CaOsO2S (P4/mmm)
functional: MACE-MPA-0 (machine-learned potential)
remark: doubtful: it relaxed to a cell whose proportions differ from the given one's by over 8%
lowest optical phonon frequency at Γ (imaginary shown as negative): -160.4 cm^-1

HfWO5 (I4mm)
functional: SevenNet-l3i5 (machine-learned potential)
lowest optical phonon frequency at Γ (imaginary shown as negative): -167.0 cm^-1

AgBP₂S₆, free-standing 2D crystal, biaxial strain ε_∥ = -0.75%
functional: MACE-MPA-0 (machine-learned potential)
lowest optical phonon frequency at Γ (imaginary shown as negative): 29.73 cm^-1

Mg₂Si (No. 225)
functional: PBEsol
lowest optical phonon frequency at Γ (imaginary shown as negative): 259.8 cm^-1

HfO₉Sr₃Zr₂ (No. 123)
functional: MACE-MPA-0 (machine-learned potential)
lowest optical phonon frequency at Γ (imaginary shown as negative): -71.35 cm^-1

TlIn2P3 (I-4m2)
functional: LDA
lowest optical phonon frequency at Γ (imaginary shown as negative): 46.97 cm^-1

AsNb (No. 109), (001) plane strained biaxially by +1.2%
functional: PBE
lowest optical phonon frequency at Γ (imaginary shown as negative): 142.4 cm^-1

Ba₂CdHgO₄ (No. 123)
functional: MACE-MPA-0 (machine-learned potential)
lowest optical phonon frequency at Γ (imaginary shown as negative): -63.68 cm^-1

MgNi₂O₃ (No. 164)
functional: PBEsol
lowest optical phonon frequency at Γ (imaginary shown as negative): 162.1 cm^-1

CGeSi₁₄ (No. 115)
functional: PET-OMat-S (machine-learned potential)
lowest optical phonon frequency at Γ (imaginary shown as negative): 107.7 cm^-1

TiCoPtAl (Pmmm)
functional: MACE-MPA-0 (machine-learned potential)
lowest optical phonon frequency at Γ (imaginary shown as negative): 71.45 cm^-1

MnVO4 (Cmmm)
functional: MACE-MPA-0 (machine-learned potential)
lowest optical phonon frequency at Γ (imaginary shown as negative): -233.1 cm^-1